First-principles data

amorphous InGaZnO4 (cooled at 270 K/ps), 96 O atoms, defect-free, quenched sample 6 / LAK on r2SCAN geometries (remark: such values missed their lab check; a learned potential made the glass) / ¹⁷O C_Q magnitude averaged over all sites: 3.56 MHz / mean absolute value of C_Q (e²qQ/h) for ¹⁷O at the 48 sites bound to 3 metal centres: 4.44 MHz / mean absolute value of C_Q (e²qQ/h) for ¹⁷O at the 47 sites bound to 4 metal centres: 2.65 MHz